## MgAuGa (space group P-62m), In_{Au} center (next to 6 Ga and 3 Mg), In doping level: 16.7%
GGA-PBEsol results
DOS within ~0.4 eV of EF: 0.340 states/eV per atom

## ordered In0.5Ga0.5P0.5As0.5 (space group P3m1), Ga_{As}^{0} center, 36 atoms/cell
GGA-PBE results
average outward displacement of the defect's nearest neighbors: -0.003 Å
max. displacement of host atoms: 0.059 Å

## ordered TiCoSb0.25As0.75 (space group P-43m)
MACE-MPA-0+D3(BJ) (machine-learned potential) results
incompressibility: 194 GPa

## β-InCl, F_{i}^{0} center, Cl-rich limit, 24-atom supercell
GGA-PBE results
formation energy: -2.1 eV

## ordered Mg0.25Zn0.75O(11-20) slab (space group R3m), d_slab = 8.1 Å
DFT-LDA results
electron affinity (EA): 4.6 eV

## Al3BN4 (space group Cmc21), Si substituting for B, 1 in 8
MACE-MPA-0 (machine-learned potential) results
substitution energy E_sub: -1.0 eV

## 3R-MoSSe, atomically thin sheet, layer number N = 1
PBE+D3(BJ) results
calculated minimum direct band gap: 1.676 eV

## ordered Ta0.5Nb0.5C (space group C2/m)
RPBE results
DOS within ~0.4 eV of EF: 0.325 states/eV per atom

## GeSi2N4 (space group P21/m), (010) surface, 4.5 Å film
DFT-LDA results
electron affinity (EA): 5.6 eV

## ordered Rb0.25Na0.75F (space group Pm-3m)
GGA-PBEsol results
incompressibility: 39 GPa

## Sn3SiO8 (space group Cmmm)
MS2 results
calculated widest band gap in the vicinity of the Fermi level: 1.642 eV
calculated energy gap between occupied and unoccupied states: 1.642 eV

## Cr2MoS6 (space group C2/m)
PBE+D3(BJ) results
volume per atom: 16 Å³/atom

## Ba2TiMoO6 (space group P4/mmm), V_{O}^{0} center (next to 1 Mo and 1 Ti), relative to the pure elements, supercell of 30 atoms
DFT-LDA results
remark: doubtful: it includes the strain energy of another functional's geometry
formation energy: 6.2 eV

## TiWNi4(100) slab (space group C2/m), d_slab = 15.7 Å
GGA-PBE results
average nearest-neighbour interatomic distance: 2.544 Å
slab thickness between the outermost nuclei: 14.30 Å
min. internuclear distance: 2.533 Å

## rhombohedral CsGeCl3
r²SCAN results
length of lattice vector a: 7.672 Å
c-axis lattice parameter: 9.447 Å
density ρ: 3.227 g cm⁻³
average nearest-neighbour interatomic distance: 2.669 Å
average Cl nearest-neighbor distance: 2.375 Å
experiment: CsGeCl3 (hexagonal): density 3.15 g/cm³ (298 K)

## ordered Ga0.375Al0.625Sb (space group Cm), Al_{Sb}^{0} center (site 6 of 6), 32 atoms/cell
r²SCAN results
average outward displacement of the defect's nearest neighbors: -0.085 Å
max. displacement of host atoms: 0.114 Å